According to r2SCAN, tetragonal VNi₂Ru (P4/mmm) has a V 3d contribution to N(E_F) in states per eV per V atom of 0.35, a Ni 3d contribution to N(E_F) in states per eV per Ni atom of 0.46 and a Ru 4d contribution to N(E_F) in states per eV per Ru atom of 0.44.